Calculated properties

Compound	Case	Functional	Remark	Quadrupole coupling C_Q of ¹⁷O [MHz]
InGaZnO4 in a low-density amorphous state at 4.75 g/cm³	O atom (bonded to 2 Ga and 1 Zn; 2.81 Å from the defect) at interstitial H (charge -1; as a hydroxyl; nearest metals Zn at 2.5 Å, In at 2.9 Å, Ga at 3.3 Å, Ga at 3.4 Å and Zn at 3.6 Å)	LAK on r2SCAN geometries	such values missed their lab check; a learned potential made the glass; it may ionize in a larger cell; metals trap two of the electrons, and in HSE06 such forms are almost never as stable as charge +1	5.15